Task: estimate the DFT-PBEsol result for ilmenite CdTiO3 (space group R-3) (+2% biaxial strain in the (0001) plane).
Answer: lowest q = 0 optical phonon frequency ν_opt (minus sign if imaginary) 110.2 cm⁻¹, one-third of the trace of the high-frequency dielectric tensor 5.833, zero-frequency electronic refractive index (directional average) 2.415 and extraordinary minus ordinary refractive index -0.212

Task: estimate the MACE-MPA-0 (machine-learned potential) result for ordered In0.75Ga0.25P (space group Amm2, orthorhombic) (+2.25% shear strain between [100] and [010]).
Answer: lowest q = 0 optical phonon frequency ν_opt (minus sign if imaginary) 57.87 cm⁻¹

Task: estimate the DFT-PBEsol result for Ge3SSe2 (space group Immm, orthorhombic).
Answer: lowest q = 0 optical phonon frequency ν_opt (minus sign if imaginary) -100.5 cm⁻¹

Q: What does DFT (LDA) give for 2H-Se2W?
A: The lowest q = 0 optical phonon frequency ν_opt (minus sign if imaginary) is 25.32 cm⁻¹.

Task: estimate the DFT-PBEsol result for antiperovskite CInTi3.
Answer: lowest q = 0 optical phonon frequency ν_opt (minus sign if imaginary) 168.8 cm⁻¹

Q: What does DFT-PBE give for Co2Mn3Ni (space group P4/mmm, tetragonal)?
A: The lowest q = 0 optical phonon frequency ν_opt (minus sign if imaginary) is 137.1 cm⁻¹.

Task: estimate the GFN1-xTB (tight binding) result for WZ AlAs.
Answer: lowest q = 0 optical phonon frequency ν_opt (minus sign if imaginary) 38.24 cm⁻¹

Task: estimate the DFT-PBEsol result for ordered Ga0.5Al0.5P (space group Cm, monoclinic) (+0.8% biaxial strain in the (001) plane).
Answer: lowest q = 0 optical phonon frequency ν_opt (minus sign if imaginary) 84.05 cm⁻¹, one-third of the trace of the high-frequency dielectric tensor 9.476 and zero-frequency electronic refractive index (directional average) 3.078